## F2 Fe1, (001)-oriented slab, about 10 Å thick, with bromine in place of the outermost fluorine
LDA results
ionization potential (IP): 5.71 eV

## Al1 Mn1 (space group Pm-3m), Zr-for-Mn substitution (Zr_Mn), substitution level 1/16
PBEsol results
DOS within ~0.4 eV of E_F: 0.909 states/eV per atom
near-E_F spin polarization: -65.13 %
maximum site-projected spin moment: 2.442 Bohr magnetons

## BaSrW2O8 (space group I-4m2)
SevenNet-l3i5 (machine-learned potential) results
average volume per atom: 19.0 Å³/atom

## L21 HfPd₂Sn(110) surface, 11.5 Å thick film
r²SCAN+SOC results
work function Φ: 4.35 eV

## Co1 La1 N3(100) surface (space group P-1), 8.1 Å thick film
HISS+SOC results
remark: doubtful: it includes the strain energy of another functional's geometry
γ_surf: 0.61 J m⁻²

## Mg1 Pd8 (space group I4/mmm)
EAM (force field) results
G_VRH: 37.56 GPa
E_Hill: 104.6 GPa
c11: 216.4 GPa
c12: 113.7 GPa
c13: 151.2 GPa
c33: 196.7 GPa

## N2 Y1 Zr1 (space group P4/mmm), Ti-for-Y substitution (Ti_Y), substitution level 1/8
HSE06 results
DOS within ~0.4 eV of E_F: 0.209 states/eV per atom

## Hf1 Li2 S4 Zn1 (space group P-42m)
RS-DDH results
computed bandgap energy: 3.72 eV

## Ti6SiC2N2 (space group C2/m)
r2SCAN results
remark: doubtful: the cell and its end members may not have kept one structure
E_mix (ref. Ti₆C₃N₂ and Ti₆Si₃N₂, both C2/m): 168.5 meV per atom

## In2AlN2As (space group P3m1), neutral N vacancy (next to 4 In), 24-atom cell
r2SCAN results
DOS within ~0.4 eV of E_F: 0.156 states/eV per atom

## Bi1 Br6 Cs1 Li2(11-20) surface (space group R-3), 10.4 Å thick film
HSE06 results
computed bandgap energy: 3.84 eV

## Cd1 Mg2 O4 Zn1 (space group P3m1)
HSE06 results
m_e*: 0.34 m_0

## Hf1 N3 Nb1 Zr1 (space group P-6m2), neutral N vacancy (V_N) (next to 3 Nb and 3 Zr), 48-atom supercell, referenced to the pure elements
HSE06 results
remark: doubtful: it includes the strain energy of another functional's geometry
E_f: 3.35 eV

## Se, (001)-oriented slab, thickness: approx. 11 Å
HSE12s results
computed bandgap energy: 0.00 eV

## NaAuO2 (space group Cmcm), (100) surface, 7.2 Å film
LDA results
computed direct band gap: 1.151 eV

## Ir3 Pt1(110) surface (space group P4/mmm), 5.8 Å thick film
r2SCAN results
γ_surf: 2.81 J m⁻²